DFT results

wurtzite gallium nitride [P6_3mc], V_N-Ca_Ga, charge +2 by DFT (r2SCAN) (remark: such values missed their lab check) -> initial-state N 1s core-level binding energy shift relative to the pristine crystal, averaged over 2 atoms at 2.7 Å from the defect center (lower value of 2 inequivalent site types at that distance) -0.28 eV, N 1s BE(defective) − BE(pristine), initial state only, single atom, higher-valued of 2 kinds of site at 2.7 Å from the defect centre -0.21 eV, ΔEB(N 1s) w.r.t. perfect bulk (initial-state approx., 1 atom, 3.0 Å from defect center) 1.15 eV, initial-state N 1s core-level shift (CLS) in binding energy vs. pristine bulk, mean over 4 atoms 3.3 Å from the defect centre 1.19 eV, ΔEB(N 1s) w.r.t. perfect bulk (initial-state approx., 1 atom, 3.9 Å from defect center) 1.18 eV